Computed values

NbTaO5(010) slab (P21/m), 9.6 Å thin film / HSE06@PBE / calculated Eg^dir 4.159 eV
ordered Sn0.5Si0.5O2(010) slab (Cmmm), 12.9 Å thin film / r²SCAN+D3(BJ) (remark: doubtful: it includes the strain energy of another functional's geometry) / surface formation energy 1.65 J m-2